Calculated properties

Q: What does MS0 give for tetragonal AgCuBr2 [P-4m2] (remark: doubtful: the cell and its end members may not have kept one structure)?
A: The energy relative to the composition-weighted average of CuBr and AgBr in their F-43m forms is 7.327 meV atom⁻¹.